A neutral Si monovacancy (site 3 of 8) in HfTi₂TaSi₈ (space group Pm) (vs. pure elements, 24 atoms/cell) was studied in PBEsol (remark: doubtful: it includes the strain energy of another functional's geometry), where its formation energy equals 1.33 eV.